Simulation summary

PBEsol gives NbPdGe (space group I4/mmm, tetragonal) a c33 of 361.8 GPa, a c44 of 67.07 GPa, a directionally averaged bare plasma frequency of 2.659 eV, an ω_p (basal plane) of 2.669 eV, an unscreened plasma frequency along c of 2.639 eV and a product of resistivity and electron mean free path, averaged over directions of 23.43 10⁻¹⁶ Ω m².

PBEsol predicts that Cs2LiInF6 (space group P-3m1, trigonal) has a c33 of 69.56 GPa, a c44 of 3.69 GPa, a Poisson's ratio (Hill) of 0.334, a v_L (polycrystal) of 2.763 km s⁻¹, an isotropic aggregate V_S of 1.378 km s⁻¹ and a Debye temperature from elastic constants of 174.9 K.

PBEsol gives Ta2MoN3 (space group P-62c, hexagonal) a c33 of 620.2 GPa, a c44 of 158.8 GPa, a Poisson's ratio (Hill) of 0.309, a v_L (polycrystal) of 6.374 km s⁻¹, an isotropic aggregate V_S of 3.352 km s⁻¹ and a Debye temperature from elastic constants of 501.3 K.

PBEsol gives MnAuNi (space group I4mm) (remark: not the ground state) a c33 of 194.9 GPa, a c44 of 97.44 GPa and a largest local spin magnetic moment μ_spin of 3.398 μ_B.

rVV10 predicts that Ti3S2Se4 (space group P3m1, trigonal) has a c33 of 44.08 GPa, a c44 of 12.27 GPa and a Poisson's ratio (Hill) of 0.245.

PBEsol predicts that Nb2GaAl3 (space group R-3m, rhombohedral) has a c33 of 288.7 GPa, a c44 of 92.73 GPa, a Poisson's ratio (Hill) of 0.245, a v_L (polycrystal) of 6.697 km s⁻¹, an isotropic aggregate V_S of 3.890 km s⁻¹ and a Debye temperature from elastic constants of 516.2 K.

PBEsol gives TaTi5C3N3 (space group P4mm, tetragonal) a c33 of 622.2 GPa, a c44 of 184.5 GPa, a Poisson's ratio (Hill) of 0.215, a v_L (polycrystal) of 9.029 km s⁻¹, an isotropic aggregate V_S of 5.442 km s⁻¹ and a Debye temperature from elastic constants of 836.8 K.

HSE06 gives Pd2PtAl3 (space group P4/mmm, tetragonal) a c33 of 220.3 GPa, a c44 of 87.15 GPa and a Poisson's ratio (Hill) of 0.363.

PBEsol predicts that Ti4MoCo3 (space group P4/mmm, tetragonal) has a c33 of 324.3 GPa, a c44 of 49.10 GPa, a Poisson's ratio (Hill) of 0.372, a v_L (polycrystal) of 6.005 km s⁻¹, an isotropic aggregate V_S of 2.708 km s⁻¹ and a Debye temperature from elastic constants of 383.6 K.

HSE06 gives ZrMo2N (space group P4/nmm, tetragonal) a c33 of 482.9 GPa, a c44 of 99.09 GPa, a Poisson's ratio (Hill) of 0.279, a v_L (polycrystal) of 7.110 km s⁻¹, an isotropic aggregate V_S of 3.939 km s⁻¹ and a Debye temperature from elastic constants of 544.8 K.

HSE06 predicts that PtNiCuAl3 (space group P3m1, trigonal) has a c33 of 315.4 GPa, a c44 of 57.28 GPa, a Poisson's ratio (Hill) of 0.322, a v_L (polycrystal) of 5.474 km s⁻¹, an isotropic aggregate V_S of 2.804 km s⁻¹ and a Debye temperature from elastic constants of 396.4 K.

PBEsol predicts that K2H6SiO6 (space group R-3) has a c33 of 55.77 GPa, a c44 of 27.15 GPa, a Poisson's ratio (Hill) of 0.331, a v_L (polycrystal) of 4.958 km s⁻¹, an isotropic aggregate V_S of 2.491 km s⁻¹ and a Debye temperature from elastic constants of 399.2 K.

N12 predicts that K2CaMgAs2 (space group P-4m2, tetragonal) has a c33 of 36.57 GPa, a c44 of 11.90 GPa, a Poisson's ratio (Hill) of 0.236, a v_L (polycrystal) of 4.065 km s⁻¹, an isotropic aggregate V_S of 2.388 km s⁻¹ and a Debye temperature from elastic constants of 256.5 K.

PBEsol predicts that HfPtAl (space group P6_3/mmc, hexagonal) has a c33 of 187.8 GPa, a c44 of 44.70 GPa, a Poisson's ratio (Hill) of 0.342, a v_L (polycrystal) of 4.312 km s⁻¹, an isotropic aggregate V_S of 2.113 km s⁻¹ and a Debye temperature from elastic constants of 276.7 K.

PBEsol gives BaLa2Hg3 (space group P4/mmm) a c33 of 64.40 GPa, a c44 of 23.19 GPa, a Poisson's ratio (Hill) of 0.323, a v_L (polycrystal) of 2.720 km s⁻¹, an isotropic aggregate V_S of 1.390 km s⁻¹ and a Debye temperature from elastic constants of 148.9 K.

HSE06 predicts that SrFePtP2 (space group I-4m2, tetragonal) has a c33 of 109.6 GPa, a c44 of 39.91 GPa, a Poisson's ratio (Hill) of 0.257, a v_L (polycrystal) of 4.804 km s⁻¹, an isotropic aggregate V_S of 2.749 km s⁻¹ and a Debye temperature from elastic constants of 349.9 K.